Simulation summary

When monoclinic BiSb3Se3Te3 (Cm, #8) is calculated with MACE-MPA-0+D3(BJ) (machine-learned potential) (remark: without LO-TO splitting), the highest-frequency Γ mode without LO–TO splitting is 186 cm-1.

We ran GGA-PBEsol on a (1 0 0) slab of argutite (GeO2) (13.3 Å slab) and found that its surface energy per unit area is 1.06 J/m2.

We ran LDA on a (1 0 0) slab of β-Sn (I4_1/amd, #141) (8.7 Å slab) and found that its theoretical band gap is 0.00 eV. Measurements on bulk Sn (I41/amd) find a band gap of 0 eV (a metal, no gap).

We ran r²SCAN+rVV10 on trigonal TiSnS3Se (P3m1, #156) and found that its theoretical highest occupied to lowest unoccupied eigenvalue gap is 0.087 eV.

When a (1 0 0) slab of tetragonal TaNiAl2 (I-4m2, #119) (7.6 Å slab) is calculated with vdW-DF2, the workfunction is 3.92 eV.

We ran GGA-PBEsol on a (0 1 0) slab of monoclinic InGa4P5 (Cm, #8) (3.9 Å slab) and found that its ionisation energy is 5.53 eV.

When a neutral W-on-S antisite (site 2 of 6) in monoclinic W2MoS6 (Cm, #8) (supercell of 36 atoms) is calculated with rVV10 (remark: doubtful), the maximum site-projected spin moment is 1.118 μB.

We ran GGA-PBE on a neutral Nb-on-Sc antisite in ScNbH2 (Pmmm) (32-atom cell) and found that its density of states within about 0.4 eV of the Fermi energy is 0.512 states/eV per atom.